{"compound": "YRuBe2B2", "space_group": "Pbam, No. 55", "method": "DFT-r2SCAN", "V/N [Å3/atom]": 11}
{"compound": "Mn5Fe2H13", "space_group": "R3, No. 146", "method": "DFT-r2SCAN", "V/N [Å3/atom]": 8}
{"compound": "Sr4HgSi", "space_group": "I4mm, No. 107", "method": "DFT-r2SCAN", "V/N [Å3/atom]": 37}
{"compound": "Cs4SrO3", "space_group": "Pbca", "method": "DFT-r2SCAN", "V/N [Å3/atom]": 31}